First-principles data

Formula; Space group; System; experimental value; Theory; Remark; Calculated lowest direct bandgap [eV]
LaHfSbO6; P312, #149; -; -; HSE; -; 5.248
Pb4CdS5; I4, #79; -; -; HSE; -; 1.562
lithium hexahydridoplatinate(IV); Fm-3m, #225; (001) in-plane biaxial strain of +3.6%, no out-of-plane cell relaxation; -; HSE; -; 5.538
Hg2ZnTe3; Imm2; -; -; r²SCAN; doubtful: the gap is so narrow that the bands may be crossed or inverted; 0.128
Al5As2Sb3; I-4m2; -1% biaxial strain in the (001) plane; -; r2SCANh; -; 1.578
alpha-PbBiVO5; -; at 5 gigapascals; -; HSE; -; 3.901
cinnabar (mercuric sulfide); P3221, #154; (10-10) in-plane biaxial strain of -4.5%, no out-of-plane cell relaxation; unstrained HgS (hexagonal, P3121): band gap = 2.0 eV (300 K); r2SCAN+D3(BJ); doubtful: two programs disagree under rev-vdW-DF2; 1.381
In2Al3AsBi4; R3m; on the lattice of In2Al3AsSb4; -; MGGAC; doubtful: the gap is so narrow that the bands may be crossed or inverted; 0.112